DFT results

We ran PBE+D3(BJ) on ZrTiN<sub>2</sub>I<sub>2</sub> (Pmm2) and found that its calculated E<sub>g</sub>^dir is 0.425 eV. When a neutral Co-on-Cu antisite (next to 8 Al and 3 Co) in CoAgCu2Al6 (P3m1) (30-atom cell) is calculated with PBEsol, the average nearest-neighbor outward relaxation at the defect site is -0.050 Å and the largest displacement magnitude among host-lattice atoms is 0.111 Å. We ran LDA on a sheet of VSnS4 (P2/m) (1 layer) and found that its largest on-site spin moment is 0.614 Bohr magnetons. When the In<sub>2</sub>NAs(100) surface (Pmn2<sub>1</sub>) (7.8 Å film) is calculated with HSE06, the calculated E<sub>gap</sub> is 1.46 eV. We ran MACE-MPA-0 (machine-learned potential) on the titanium nickel silicide TiNiSi (P4/nmm) (remark: without LO-TO splitting) and found that its highest Γ-point phonon frequency is 375 cm^-1. When InGa2Al3P6 (P31m) is calculated with WC, the electron effective mass is 0.30 m_e. When the wurtzite HgS(10-10) surface (7.2 Å film) is calculated with WC, the valence band maximum below the vacuum level is 5.53 eV. In experiments on HgS (phase not stated), the ionisation energy is 5.9 eV (photoelectric threshold). We ran r²SCAN on CaCu5-type YCu<sub>5</sub> and found that its average DOS within approximately ±0.4 eV of the Fermi level is 0.488 states/eV per atom. When a neutral H interstitial in FeI2 (P-3m1) (24-atom cell, I-rich) is calculated with MACE-MPA-0 (machine-learned potential) (remark: doubtful: it includes the strain energy of another functional's geometry), the ΔE<sub>f</sub> is 0.74 eV. We ran r²SCAN+rVV10 on N<sub>O</sub> in magnesium zirconium oxide Mg<sub>2</sub>ZrO<sub>4</sub> (I-42d) (12.5% N) and found that its total spin moment m<sub>s</sub> of the cell is 1 Bohr magnetons and its largest on-site spin moment is 0.556 Bohr magnetons. When CsTlF3 (Fm-3m) is calculated with PET-OMAD-S (machine-learned potential), the mean atomic volume is 21.6 Å3/atom. We ran rev-vdW-DF2 on a sheet of H2CoO2 (P-3m1) (3 layers) and found that its energy of cleavage is 0.55 J m-2. When the wurtzite HgTe(10-10) surface (12.0 Å film) is calculated with HSE03, the calculated E<sub>gap</sub> is 0.83 eV. In experiments on bulk HgTe (phase not stated), the band gap is 0.0 eV (zero-gap material). When B20 NiSi (P2<sub>1</sub>3) is calculated with PBE, the E<sub>f</sub> is -0.39 eV atom⁻¹. When NiSi (Pnma) is measured, the formation enthalpy is -85.3 kJ/mol (298 K). When a neutral S vacancy (site 2 of 4) in Hf2S2TeSe (P3m1) (36-atom cell, from the pure elements) is calculated with optB88-vdW (remark: doubtful: it includes the strain energy of another functional's geometry), the ΔE<sub>f</sub> is 4.70 eV. When Ti<sub>Ga</sub> in indium gallium zinc oxide InGaZnO<sub>4</sub> (R3m) (1 in 4) is calculated with PBE, the ΔE<sub>sub</sub> is -2.42 eV. We ran r²SCAN on the platinum palladium silicide Pt<sub>3</sub>PdSi<sub>4</sub> (Pm) and found that its average DOS within approximately ±0.4 eV of the Fermi level is 0.235 states/eV per atom. When the NaHFCl(11-20) surface (R3m) (10.2 Å film) is calculated with PW91, the valence band maximum below the vacuum level is 6.99 eV. We ran r²SCAN on GeSb2Se4 (R3m) and found that its harmonic mean of the directional hole effective masses is 0.152 m_e. When the (11-20) surface of Cd2AsCl (P3m1) (4.4 Å film) is calculated with revPBE+D3(BJ), the electron affinity is 3.42 eV. We ran PBE+D3(BJ) on S<sub>Br</sub> in CdI2-type MgBr<sub>2</sub> (under -0.5% of biaxial strain in the (0001) plane, 1 in 18) and found that its cell parameter a is 3.795 Å, its unit cell dimension c is 6.237 Å, its average bond length at the dopant site (3 nearest neighbors) is 2.490 Å and its ΔV/V (per-atom volumes) is -0.789 %. When neutral v<sub>Li</sub> (2-fold site) in LiH<sub>2</sub>OBr (Cmcm) (40-atom cell) is calculated with LDA (remark: doubtful: the moment doesn't fit the electron count, so bands are partly filled on this k-mesh), the total spin moment m<sub>s</sub> of the cell is 0.630 Bohr magnetons and the largest on-site spin moment is 0.060 Bohr magnetons. When neutral Se<sub>Pt</sub> in PtSeTe (P3m1) (27-atom cell) is calculated with optB88-vdW, the average DOS within approximately ±0.4 eV of the Fermi level is 0.367 states/eV per atom. When a (001) thin film of potassium chloride KCl (about 12 Å thick, with Na for the outermost K) is calculated with HSE06, the electron affinity is 1.79 eV. We ran r²SCAN on Ga<sub>Mg</sub> in Mg<sub>4</sub>SnSiO<sub>8</sub> (F-43m) (1 in 8) and found that its cell parameter a is 8.384 Å, its average bond length at the dopant site (6 nearest neighbors) is 2.082 Å and its ΔV/V (per-atom volumes) is 1.653 %. We ran LDA on the (11-20) facet of Co-Pd compound CoPd (R-3m) (9.2 Å film) and found that its average DOS within approximately ±0.2 eV of the Fermi level is 1.296 states/eV per atom and its largest on-site spin moment is 1.991 Bohr magnetons. When the (11-20) facet of scandium aluminum nitride ScAlN<sub>2</sub> (R3m) (8.1 Å film) is calculated with LDA, the electron affinity is 2.55 eV. We ran LDA on a (10-10) film of ZrN (about 8 Å thick, with C for the outermost N) and found that its work function is 5.00 eV. When the (100) surface of ZrTiCoSi2 (I-4m2) (5.6 Å film) is calculated with revPBE, the average DOS within approximately ±0.2 eV of the Fermi level is 0.781 states/eV per atom, the spin polarization P close to the Fermi level is -6.00 % and the largest on-site spin moment is 0.820 Bohr magnetons. When 2H-WSSe is calculated with PET-OMAD-S (machine-learned potential) (remark: doubtful: it includes the strain energy of another functional's geometry), the E<sub>f</sub> is -0.74 eV atom⁻¹. When Bi<sub>Ge</sub> (site 1 of 3) in Si<sub>3</sub>Ge<sub>3</sub>N<sub>8</sub> (Pm) (1 in 6) is calculated with PBEsol, the cell parameter a is 7.995 Å, the b lattice parameter is 3.040 Å, the unit cell dimension c is 7.810 Å, the average bond length at the dopant site (4 nearest neighbors) is 2.132 Å and the ΔV/V (per-atom volumes) is 3.267 %. When the Ag-Ni-Sn compound Ag<sub>2</sub>Ni<sub>3</sub>Sn<sub>2</sub> (C2/m) is calculated with MACE-MPA-0 (machine-learned potential), the E<sub>f</sub> is 0.04 eV atom⁻¹.